Simulation summary

Crystal, Space group, Case, expt., Theory, Remark, Result
Ta4Nb5, P-3m1, -, -, AM05, -, average DOS within approximately ±0.2 eV of the Fermi level 1.403 states/eV per atom
trigonal Mo7RhNi2 intermetallic, P3m1, -, -, v2-sregTM, -, average DOS within approximately ±0.2 eV of the Fermi level 1.011 states/eV per atom
Hf4ZrRh, P4/mmm, -, -, r²SCAN, -, average DOS within approximately ±0.2 eV of the Fermi level 0.927 states/eV per atom
Mo4V, I4/m, -, -, PBEsol, -, average DOS within approximately ±0.2 eV of the Fermi level 0.520 states/eV per atom
cubic S, Pm-3m, -, -, GW (G0W0@PBEsol), -, average DOS within approximately ±0.2 eV of the Fermi level 0.435 states/eV per atom
monoclinic La2V2Si3 (lanthanum vanadium silicide), C2/m, -, -, PBEsol, -, average DOS within approximately ±0.2 eV of the Fermi level 0.952 states/eV per atom
tetragonal Ca2Ir4InGe3 (calcium iridium indium germanide), P-4m2, -, -, BLYP, -, average DOS within approximately ±0.2 eV of the Fermi level 0.437 states/eV per atom
orthorhombic Ag3CuAl4 intermetallic, Pmmm, -, -, AM05, -, average DOS within approximately ±0.2 eV of the Fermi level 0.354 states/eV per atom
CePt2Zn3, P6/mmm, -, -, r²SCAN, -, average DOS within approximately ±0.2 eV of the Fermi level 1.263 states/eV per atom; spin polarisation near the Fermi level 61.73 %; maximum local spin moment 0.646 μB
hexagonal LaCuGe (lanthanum copper germanide), P-6m2, "biaxial ε_∥ = -0.75%, (0001) plane", -, PBEsol, -, average DOS within approximately ±0.2 eV of the Fermi level 0.681 states/eV per atom; mean Fermi velocity ⟨v_F⟩ 2.683 10⁵ m/s; total energy per atom referenced to zero strain 1.593 meV/atom; mean in-plane stress (negative in compression) -1.448 GPa
monoclinic Ge2TeSe6, C2/m, "biaxial ε_∥ = +0.8%, (010) plane", -, OFR2, -, average DOS within approximately ±0.2 eV of the Fermi level 0.155 states/eV per atom
orthorhombic Cu4Al3 intermetallic, Immm, -, -, r²SCAN, -, average DOS within approximately ±0.2 eV of the Fermi level 0.166 states/eV per atom
tetragonal CaAuIn3 intermetallic, I4mm, -, -, LDA, -, average DOS within approximately ±0.2 eV of the Fermi level 0.347 states/eV per atom
rhombohedral Ti4VC2N3, R3m, -, -, r²SCAN, -, average DOS within approximately ±0.2 eV of the Fermi level 0.328 states/eV per atom
rhombohedral Mg4Rh2PtAu intermetallic, R-3m, "biaxial ε_∥ = +0.5%, (0001) plane", -, PBEsol, -, average DOS within approximately ±0.2 eV of the Fermi level 0.182 states/eV per atom; total energy per atom referenced to zero strain 0.613 meV/atom; mean in-plane stress (negative in compression) 1.346 GPa
MgZr2Mo, P4/mmm, "+2.25% uniaxial strain along [001], other dimensions held", -, PBEsol, -, "average DOS within approximately ±0.2 eV of the Fermi level 0.989 states/eV per atom; mean Fermi velocity ⟨v_F⟩ 3.071 10⁵ m/s; total energy per atom referenced to zero strain 2.524 meV/atom; σ (uniaxial, tension positive) 1.735 GPa"
Y3Ir2AgIn3, P-62m, -, -, LDA, -, average DOS within approximately ±0.2 eV of the Fermi level 0.658 states/eV per atom
tetragonal PtCu5 intermetallic, P4/mmm, -, -, LDA, -, average DOS within approximately ±0.2 eV of the Fermi level 0.350 states/eV per atom
trigonal Ga2AlN2P, P3m1, -, -, M06-SX, -, average DOS within approximately ±0.2 eV of the Fermi level 0.027 states/eV per atom
tetragonal Ti2MnIr2PdAl2, P-4m2, -, -, WC, -, average DOS within approximately ±0.2 eV of the Fermi level 0.326 states/eV per atom
tetragonal SrCd2InGe (strontium cadmium indium germanide), I4mm, -, -, r2SCAN+rVV10, -, average DOS within approximately ±0.2 eV of the Fermi level 0.217 states/eV per atom
hexagonal TaNi7 intermetallic, P-6m2, -, -, AM05+SOC, "doubtful: the average over energy may be far from the value at the Fermi level itself, and can even change the other way", average DOS within approximately ±0.2 eV of the Fermi level 1.406 states/eV per atom
trigonal CV2, P-3m1, +1.2% uniaxial deformation along [0001], -, rMS-RPBEl, -, average DOS within approximately ±0.2 eV of the Fermi level 0.418 states/eV per atom; mean Fermi velocity ⟨v_F⟩ 2.310 10⁵ m/s
MnAl, Pm-3m, -0.75% uniaxial strain along [111], "unstrained MnAl (τ, P4/mmm): ordered moment = 1.94 μB (for Mn)", PBEsol+SOC, -, average DOS within approximately ±0.2 eV of the Fermi level 1.051 states/eV per atom; maximum local spin moment 1.844 μB; maximum absolute local orbital moment 0.036 μB